Simulation summary

- Si: silicon with 1 B added and 2 Si removed, structure c6f3a9: our DFT code (PBEsol) energy relative to the starting structure -2.93 eV
- Hg3PCl3 in P-3m1, trigonal: r²SCAN+rVV10 wavenumber of the lowest optical phonon at the Γ point 20 cm⁻¹, highest zone-centre phonon wavenumber with the longitudinal-optical (LO) correction 397 cm⁻¹
- BaLaAu2 in Fm-3m, cubic: DFT (PBE) total magnetic moment per atom 0.00 μB per atom
- (001)-oriented BaLa2In3 surface in P4/mmm, tetragonal, different surface termination: DFT (PBE) γ_surf 0.65 J/m^2
- Eu2CuAsF2 in R3m, rhombohedral: r2SCAN meta-GGA V/N 18.8 Å³/atom
- Th2Rh2Pb in Cmmm, orthorhombic: r2SCAN meta-GGA E_form -0.87 eV atom⁻¹
- LiLaGe in Pnma, orthorhombic: r2SCAN meta-GGA volumetric mass density 5.21 g/cc, ΔE vs. competing phases 9 meV atom⁻¹, E_coh 3.90 eV atom⁻¹, DOS at EF 0.10 per eV per atom
- NdNi2Ge2 in I4/mmm: r2SCAN meta-GGA (remark: 4f moments left out) total magnetic moment per atom 0.00 μB per atom
- solid solution of 10 mol% ZnTe in CdTe, P-doped at a level of 10^18.9 cm⁻³, grown under hydrogen (10^0 bar, 1000 °C, anion share 0) and thermally annealed at 600 °C: VASP (PBEsol with hybrid band edges) log10 hole carrier concentration (cm-3) 18.13, thermal ionisation energy of the acceptor 0.0493 eV, log₁₀(solubility/cm⁻³) 19.45, dopant chemical potential relative to saturation -0.214 eV
- BaGdSb in I4/mmm: DFT (PBE) highest magnetic moment on any atom 7.32 μB, net magnetization 0.83 T, absolute spin polarisation at the Fermi level 21 %, E(lowest non-FM order) − E(FM) 4 meV per magnetic atom
- LiYO2 in Pnma, orthorhombic: HSE06 hybrid DFT calculated min. direct gap 6.37 eV
- SiPoO4 in I4_1/amd, tetragonal: r2SCAN meta-GGA calculated band gap 4.41 eV
- CaNi2 in P6_3/mmc, hexagonal: r2SCAN meta-GGA total magnetic moment per atom 0.09 μB per atom
- CaPaRu2 in Fm-3m, cubic: r2SCAN meta-GGA total magnetic moment per atom 0.00 μB per atom
- orthorhombic barium metasilicate: r²SCAN+rVV10 V/N 15.8 Å³/atom
- TaNBr2 in Imm2, orthorhombic: HSE06 hybrid DFT calculated band gap 0.99 eV